First-principles data

## SiO2/Si(111) (model 2), mean line of the regular Si atoms inside the Si in a stack
r2SCAN ΔSCF on HSE06 geometries results
remark: one small model of the interface
core-level Si 2p binding energy (from the valence band maximum of Si, calibrated to one measured line): 99.30 eV

## Si(001)-supported HfO2/SiO2 containing La dopants, mean line of the regular Si atoms inside the amorphous SiO2 on the channel's lower face in a stack
HSE06 ΔSCF results
remark: one small model of the interface; includes this model's interface dipole
core-level Si 2p binding energy (from the valence band maximum of Si, calibrated to one measured line): 102.80 eV

## a-HfO2/a-SiO2 between TiN(001) electrodes with 1.7 extra O atoms per nm², Si atom (bonded to 4 O at 1.63 to 1.67 Å; 2.3 Å from the defect's centre; 3.5 Å into the amorphous SiO2 from the electrode's outer plane) at interstitial H (2.3 Å into the amorphous SiO2 from the electrode's outer plane) in a stack
LAK ΔSCF on r2SCAN geometries results
remark: atoms' shifts narrowly missed their lab check; one small model of the interface; the oxide's binding energies are probably too high
core-level Si 2p binding energy (from the Fermi level, calibrated to one measured line): 104.40 eV

## SiO2/4H-SiC(11-20) system with nitrogen incorporation, mean line of the regular Si atoms inside the amorphous SiO2 in a stack
PBEsol ΔSCF on HSE06 geometries results
remark: one small model of the interface; includes this model's interface dipole
core-level Si 2p binding energy (from the valence band maximum of 4H-SiC, calibrated to one measured line): 102.45 eV